First-principles data

We ran DFT-PBEsol on perovskite SrTiO3:Zr (1 Zr_Ti per 4 f.u.) ((001) film at +2% biaxial strain, space group P1, pseudocubic axes a ≤ b, single domain at 0 K and fixed strain) (remark: the same calculation in r2SCAN+rVV10 missed its lab check; for one orientation of the dopants; seems to include a switch that may be irreversible; the cell is polar, so this may be a frozen ferroelectric's response; omits the quantum motion that keeps real SrTiO3 non-polar) and found that its out-of-plane dielectric constant between fields of ±1 MV/cm is 172, its field-induced polarization perpendicular to the film at 1 MV/cm, for the stiffer field polarity is 4.73 μC cm⁻² and its stored energy density U (E = 1 MV/cm, out of plane, stiffer polarity) is 2.20 J/cm³. We ran transition-state theory on r2SCAN+rVV10 on the reaction MoCl5 → MoCl4* + Cl* at a full inhibitor layer of trimethoxy(propyl)silane (bound by Si(nPr)(OMe)3 → SiC6H15O3* + ½ H2; 1.9 per nm²) on bare ruthenium(0001) (1.57 nm² cell, gas at 10 Pa) (remark: not checked against measurements; an unconfirmed saddle; the inhibitors move aside, over an unknown barrier; the product can fall back, so it assumes a further step that takes 1 s; with estimated vibrations) and found that its log10 of the site-normalized net reaction rate in s⁻¹ at 250 °C, with competing channels neglected is 0.9, its log10 of the site-normalized net reaction rate in s⁻¹ at 400 °C, with competing channels neglected is 0.8 and its log10 of the site-normalized net reaction rate in s⁻¹ at 550 °C, with competing channels neglected is 0.8. When Ir_4 cluster adsorbed on Mo(110) (lowest form found, unreacted with the surface) is calculated with RPBE (remark: the same calculation in r2SCAN+rVV10 missed its lab check), the energy gain per atom on clustering of isolated adatoms (positive if clustering is favorable) is 0.12 eV, the detachment energy of one atom to an isolated adatom is 0.28 eV, the energy per atom above the bulk-metal reference is -0.28 eV, the average binding energy per atom of the supported cluster, free-atom reference (positive = bound) is 6.81 eV and the energy cost of dividing into two surface-bound clusters with 2 and 2 atoms is 0.54 eV. We ran r2SCAN+rVV10 on PH3 on amorphous Al2O3 (7.2 F per nm²) (coverage 0.90 per nm², intact) (remark: one small patch, and a learned potential made the glass; the surface is metastable, as it has a lower form) and found that its Q_Bader(adsorbate), net is 0.07 e and its vacuum energy level shift on adsorption is -0.94 eV. When an In atom (bonded to 5 O; to 6 O without the defect; 2.66 Å from the defect) (the higher in coupling of 2 such) at an O vacancy (charge +2; the missing O was bonded to 4 In; nearest metals In at 2.4 Å, Ga at 2.4 Å, In at 2.6 Å, In at 2.7 Å and In at 2.7 Å) in amorphous oxide with a metal composition of In:Ga:Zn = 3:1:1 is calculated with HSE06 on r2SCAN geometries (remark: such values missed their lab check, which had only other elements; a learned potential made the glass; the structure isn't a minimum in HSE06; the sign means little, as η is near 1), the ¹¹⁵In NMR quadrupolar coupling parameter C_Q is 321 MHz. We ran ωB97M-V//ωB97X-D3(BJ) on the gas-phase dissociation MeSO3H⁻ (in loosely held pieces) → SO2(OH)⁻ + CH3 (parent molecule: methanesulfonic acid) (remark: not checked against measurements) and found that its ΔE_diss(0 K) is 0.13 eV. When the aqueous cleavage of the Hf-O bond of Hf(OH)3-OY(OH)2(H2O) (a cluster model of doped or mixed HfO2) by F⁻ (3 further explicit waters, etchant at 1 mol/L, a path on which the metal first binds the new group) is calculated with ωB97M-V/C-PCM//B3LYP-D4 (remark: this method missed its lab check; includes the metal's uptake of water; the metal may hold too few waters; forms with a further bridge, which can be much lower, were left out), the ΔG_RC relative to isolated reactants (T = 25 °C) is -93.9 kJ mol⁻¹, the Gibbs free energy of the first transition state (Hf-F bond formation) relative to the separated reactants at 25 °C is -68.6 kJ mol⁻¹, the ΔG of the intermediate vs. separated reactants (bond intact, new ligand other than H2O on the metal, 25 °C) is -151.4 kJ mol⁻¹, the Gibbs free energy of TS2 (Hf–O bond cleavage) relative to the separated reactants at 25 °C is -85.8 kJ mol⁻¹ and the ΔG of the product complex vs. separated reactants (25 °C) is -90.4 kJ mol⁻¹. We ran scalar-relativistic PBE0 on an isolated neutral Mg–Hf atom pair (lowest electronic state found, relative to the separate atoms) (remark: not checked against measurements) and found that its pair interaction energy at an interatomic distance of 0.6 Å is 681.4 eV, its pair interaction energy at an interatomic distance of 0.7 Å is 393.6 eV and its pair interaction energy at an interatomic distance of 0.8 Å is 243.5 eV.